Computed values

tetragonal NaLiBe2Sb2 (P4mm) by PBEsol+D3(BJ) (remark: doubtful: it includes the strain energy of another functional's geometry) => formation energy referenced to the P4/nmm phases of NaBeSb and LiBeSb 34.43 meV/atom
NbSn2S6 (R-3), sheet, 2 layers by r2SCAN meta-GGA => density of states N(E) averaged over approximately EF ± 0.2 eV 0.222 states/eV per atom
monoclinic Sn2Ge3S2Se3 (Cm), neutral V_{Sn} center (next to 2 S and 4 Se), 50-atom cell, from the pure elements by SevenNet-l3i5 (machine-learned potential) (remark: doubtful: it relaxed to a cell whose proportions differ from the given one's by over 8%) => ΔEf 0.38 eV
rhombohedral Cu3P2O8 (R3) by r2SCAN meta-GGA (remark: not the ground state) => cell length a 7.554 Å, unit cell dimension c 9.342 Å
tetragonal Co2NiAl5 (100) surface (I4mm), 5.9 Å film by HSE06 hybrid DFT => calculated energy band gap 0.00 eV
Zr2AgAl2 (P4/mbm), (100) surface, 9.9 Å film by r2SCAN meta-GGA => work function φ 3.79 eV
half-Heusler ZrNiBi (110) surface, 4.4 Å film by DFT (PBEsol) => work function φ 4.06 eV
trigonal HfPd2P2 (11-20) surface (P-3m1), 5.8 Å film by HSE06 hybrid DFT => work function φ 4.78 eV
ZrTiFe2 (P4/mmm), Nb substituting for Ti, 1 in 8 by vdW-DF3-opt2 => density of states N(E) averaged over approximately EF ± 0.4 eV 0.764 states/eV per atom
tetragonal Ti2Ag (I4/mmm), Y_{Ag} center, 1 in 9 by r2SCAN meta-GGA => substitution energy 1.40 eV
HfTiSnS6, atomically thin sheet by HISS+SOC => ionization energy 7.34 eV
monoclinic Pb8Se5Te3 (C2/m), Sb_{Te} center (site 1 of 2), 1 in 9 by HSE06 hybrid DFT => calculated largest energy gap near the Fermi level 0.723 eV, calculated energy gap between occupied and unoccupied states 0.000 eV
tetragonal PdNi4Cu4 (110) surface (I4/mmm), 10.7 Å film by r2SCAN meta-GGA => density of states N(E) averaged over approximately EF ± 0.2 eV 0.806 states/eV per atom, spin polarization P close to the Fermi level -53.74 %, largest atomic spin magnetic moment 0.896 μB
monoclinic MgAu6Zn5 (C2/m), neutral N_{i} center, 24-atom cell by HSE06 hybrid DFT => density of states N(E) averaged over approximately EF ± 0.4 eV 0.208 states/eV per atom
tetragonal CaMnIrGe2 (100) surface (I-4m2), 8.0 Å film by r2SCAN+rVV10 => density of states N(E) averaged over approximately EF ± 0.2 eV 0.460 states/eV per atom, spin polarization P close to the Fermi level 12.95 %, largest atomic spin magnetic moment 3.721 μB
monoclinic Mg3Ni4P4 (C2/m), Co_{Ni} center, 1 in 12 by r2SCAN meta-GGA => cell length a 7.339 Å, unit cell dimension b 12.18 Å, unit cell dimension c 3.749 Å, average of the 10 shortest interatomic distances from the doping site 2.523 Å, change in cell volume per atom -0.351 %
monoclinic InAl3P2SbAs (Cm) by TASK => conduction-band effective mass 0.34 m₀
Zr2Co3Al (P63/mmc) by DFT (PBEsol) => formation energy per atom -0.48 eV atom⁻¹
B2 WMo (Pm-3m), neutral W vacancy, 32-atom cell by r2SCAN+SOC => density of states N(E) averaged over approximately EF ± 0.4 eV 0.515 states/eV per atom
orthorhombic TiSe (110) surface (Pnma), 4.5 Å film by r2SCAN+SOC (remark: doubtful: it includes the strain energy of another functional's geometry) => E_surf 1.07 J/m²
tetragonal Sr2RuGaN (P4/mmm), neutral N_{Ga} center, 30-atom cell, from the pure elements by rev-vdW-DF2 (remark: doubtful: it includes the strain energy of another functional's geometry) => ΔEf 1.71 eV
monoclinic W2CoNi (C2/m) by MACE-MPA-0 (machine-learned potential) => G_VRH 51.52 GPa, aggregate Young's modulus Y (VRH) 145.5 GPa, Poisson's ratio (Hill) 0.412, polycrystalline P-wave velocity 4.820 km s⁻¹, isotropic aggregate VS 1.867 km s⁻¹, Debye temperature derived from elastic moduli 263.8 K
cubic Hf4Zr4Ir4Co3Ni (P-43m) by SevenNet-l3i5 (machine-learned potential) (remark: not the ground state) => volume per atom 17.2 Å³ per atom
trigonal CdHg2Te3 (P3m1), Ga_{Hg} center (site 3 of 4), 1 in 12 by HSE06 hybrid DFT => calculated energy gap between occupied and unoccupied states 0.000 eV
Cs3Rb2AuBi2 (R-3m) by DFT-LDA => conduction-band effective mass 0.14 m₀
tetragonal Sc4CoCu3 (P4/mmm) by DFT (PBEsol) (remark: without LO-TO splitting) => ω_max(Γ) 278 cm-1
monoclinic Sc2W2C3 (C2/m) by OFR2 (remark: doubtful: it includes the strain energy of another functional's geometry) => formation energy per atom -0.55 eV atom⁻¹
double perovskite Sr2AlNbO6, Na_{Sr} center, 25% Na by HSE06 hybrid DFT => calculated energy gap between occupied and unoccupied states 0.000 eV
VGeSb, (100) slab, about 7 Å thick (on the ordered crystal's own axes), with Ti for the outermost V by r2SCAN meta-GGA => density of states N(E) averaged over approximately EF ± 0.2 eV 0.645 states/eV per atom
triclinic Sc5O2 (P-1), vanadium at the scandium position (site 3 of 3), 1 in 20 by DFT (PBEsol) => density of states N(E) averaged over approximately EF ± 0.4 eV 0.995 states/eV per atom
KCaSbI6 (P312) by EV93 => conduction-band effective mass 1.30 m₀
trigonal LaSnSbO6 (P-31m) by mBJ => calculated energy band gap 3.60 eV